{"formula": "C₄H₂₀Cl₆Ir₂O₆", "sg": "P-1, #2", "case": "-1.5% uniaxial strain along [100]", "xc": "PET-OMat-S+D3(BJ) (machine-learned potential)", "mean atomic volume [Å3/atom]": 10.9}
{"formula": "Be2Zn2TeS3", "sg": "Cm", "xc": "MACE-MPA-0 (machine-learned potential)", "mean atomic volume [Å3/atom]": 19.3}
{"formula": "CaTlSn₄", "sg": "Immm, #71", "xc": "PBEsol", "DOS within ~0.2 eV of EF [states/eV per atom]": 0.494}
{"formula": "Ag₂CdZn₃Ga₂S₈", "sg": "P1, #1", "xc": "r2SCAN", "mean atomic volume [Å3/atom]": 21.2}
{"formula": "Mo₅Ru₂", "sg": "C2/m, #12", "xc": "optB88-vdW", "DOS within ~0.2 eV of EF [states/eV per atom]": 0.940}
{"formula": "ZrTi₂PtSi₄", "sg": "Pm, #6", "case": "+0.8% biaxial strain in the (001) plane", "xc": "PBEsol", "DOS within ~0.2 eV of EF [states/eV per atom]": 0.597, "E_strain [meV/atom]": 1.101, "avg. in-plane stress (+ = tension) [GPa]": 1.352}
{"formula": "BaLa₂O₄", "sg": "Cmcm, #63", "case": "-0.75% uniaxial strain along [100]", "xc": "r2SCAN", "a-axis lattice constant [angstrom]": 3.601, "length of lattice vector b [angstrom]": 12.05, "lattice parameter c [angstrom]": 11.79, "mass density [g/cc]": 6.219, "average distance from each atom to its closest neighbor [angstrom]": 2.438, "shortest La–neighbor distance in the first coordination shell [angstrom]": 2.354}
{"formula": "C₃₄H₄₄", "sg": "P-1, #2", "xc": "HSE06+D3", "maximum first-shell C–neighbour separation r_max [angstrom]": 1.502}